Li6Mg2SnS6 in R-3, No. 148 by r2SCAN => magnetic moment per atom 0.0 μB per atom
strontium gallate in C2, No. 5 by r2SCAN => magnetic moment per atom 0.0 μB per atom
Al9O12(NO2)F2 in P-1, No. 2 by r2SCAN+rVV10 => magnetic moment per atom 0.0 μB per atom
GeSb2 in P-3m1 by r2SCAN+rVV10 => magnetic moment per atom 0.0 μB per atom
TaSbO4 in Cc, No. 9 by HSE06 => magnetic moment per atom 0.0 μB per atom
Sn2AsTe in R-3m, No. 166 by PBEsol => magnetic moment per atom 0.0 μB per atom
Pd5Zn2 in I4/mmm, No. 139 by LDA => magnetic moment per atom 0.0 μB per atom
Ba6Gd2Os3O18 in C2/m by r2SCAN (remark: the magnetic order is undecided) => magnetic moment per atom 0.0 μB per atom